DFT results

When Y2NiSnSe6 (space group #26) is calculated with r²SCAN+rVV10, the maximum local magnetic moment is 1.25 Bohr magnetons, the μ0M is 0.00 T and the energy change from FM to the most stable non-FM ordering is -82 meV per magnetic atom. We ran r2SCAN on Ti4MoC2N3 (space group #194) and found that its volume is 9.7 Å³/atom. When CuV8O20 (space group #2) is calculated with r2SCAN (remark: the magnetic order is undecided), the net magnetization is 0.03 μB per atom. We ran r²SCAN+rVV10 on CoTa2S6 (space group #11) and found that its volume is 18.8 Å³/atom. We ran r²SCAN+rVV10 on diboron trioxide-II and found that its D_calc is 3.13 g cm⁻³, its E_hull (compound itself excluded from the hull) is -1301 meV per atom and its crystal binding energy relative to isolated atoms is 6.81 eV per atom. When it is measured, the density is 3.11 g/cm³ (B2O3-II). When B2O3 (phase not stated) is measured, the cohesive energy is 6.467 eV per atom (heats of formation). We ran r²SCAN+U on LiNi2Ga3O7 (space group #12) and found that its net magnetization is 0.00 μB per atom. We ran r²SCAN+rVV10 on CaCrSb (space group Pnma) and found that its shear modulus G is 34 GPa and its modulus of elasticity is 85 GPa. We ran r2SCAN on PtAl4Ge5 (space group #63) and found that its D_calc is 5.46 g cm⁻³, its E_hull (compound itself excluded from the hull) is 12 meV per atom, its crystal binding energy relative to isolated atoms is 4.24 eV per atom and its DOS at the Fermi level is 0.15 per eV per atom. We ran r²SCAN+rVV10 on the (130) surface of CsAgMoS4 (space group #82) and found that its surface energy per unit area is 0.26 J m⁻². When the (111) surface of KSrRhNbO6 (space group #70) is calculated with PBEsol, the surface energy per unit area is 1.06 J m⁻². We ran r2SCAN on the (001) surface of TaMn (space group #129) and found that its surface energy per unit area is 1.60 J m⁻². When SrCoN (space group #63) is calculated with r2SCAN, the D_calc is 4.75 g cm⁻³, the E_hull (compound itself excluded from the hull) is 34 meV per atom and the crystal binding energy relative to isolated atoms is 4.33 eV per atom. When Mn4Ni9Al3B2 (space group #166) is calculated with r2SCAN, the volume is 11.4 Å³/atom. We ran r2SCAN on WReFe2Pt4 (space group #123) and found that its maximum local magnetic moment is 3.06 Bohr magnetons, its μ0M is 0.00 T, its absolute spin polarisation at the Fermi level is 0.00 % and its energy change from FM to the most stable non-FM ordering is -16 meV per magnetic atom. We ran r2SCAN on Ba3Zn2O5 (space group #14) and found that its volume is 17.3 Å³/atom. We ran r²SCAN+U on NiTiMoO6 (space group #60) and found that its volume is 10.5 Å³/atom. We ran r2SCAN on Nb2Fe (space group I4/mmm) and found that its maximum local magnetic moment is 2.10 Bohr magnetons, its μ0M is 0.20 T, its absolute spin polarisation at the Fermi level is 21 % and its energy change from FM to the most stable non-FM ordering is 62 meV per magnetic atom. We ran r2SCAN on ScInN2 (space group #33) and found that its computed direct band gap is 2.60 eV. We ran r²SCAN+U on Cu3Be2O5 (space group #115) and found that its D_calc is 5.26 g cm⁻³ and its E_hull (compound itself excluded from the hull) is 29 meV per atom. We ran AFQMC on cohesion (with the RPA's size correction) on scandium orthoaluminate (ScAlO3) (space group #161) and found that its E_coh (AFQMC) is 6.71 eV per atom and its fraction of the cohesive energy due to electron correlation is 30 %. We ran r2SCAN on the (10-11) surface of Ni2In-type strontium difluoride (remark: perhaps lowered by a distortion) and found that its surface energy per unit area is 0.41 J m⁻². When SrF2 (fluorite, Fm-3m) is measured, the surface energy is 0.356 J/m² (controlled cleavage). We ran r2SCAN on Tb2Mn2O5 (space group #8) (remark: not an altermagnet) and found that its degree of spin polarisation of a current flowing in the best direction is 0.00 %, its max. AM spin splitting is 0.00 eV and its mean altermagnetic spin-splitting energy ⟨ΔE⟩ is 0.000 eV. We ran r²SCAN+rVV10 on AuTaSbS5 (space group P-1) and found that its D_calc is 5.86 g cm⁻³, its E_hull (compound itself excluded from the hull) is 59 meV per atom, its crystal binding energy relative to isolated atoms is 4.33 eV per atom and its DOS at the Fermi level is 0.10 per eV per atom. When W7Cr (space group #229) (double counting: fixed, bands: r2scan, kelvin: 600) is calculated with r²SCAN+DMFT at 600 K with a fixed double counting, paramagnetic, the DMFT spectral gap in the paramagnetic state is 0.0 eV, the DMFT mass enhancement is 1.07, the Sommerfeld coefficient γ per formula unit from DMFT is 9.8 mJ/(mol K²), the maximum persistent local magnetic moment along one axis in the paramagnetic state (DMFT) is 0.16 Bohr magnetons and the largest instantaneous local magnetic moment along one axis from DMFT is 1.81 Bohr magnetons.